Simulation summary

STF-framework SiO$_{2}$ at a temperature of 325 K and a pressure of 8 bar, Cl$_{2}$ diluted to 5% in N$_{2}$, regeneration pressure 0.02 bar; our DFT code (PBE-D4); cyclic working capacity: 0.861 mmol/g
ATS-AlPO$_{4}$ (310 K, 0.7 bar), 20% Xe in Kr, desorption at 0.02 bar; VASP (rev-vdW-DF2); cyclic working capacity: 0.405 mmol/g; fraction released: 82.8 %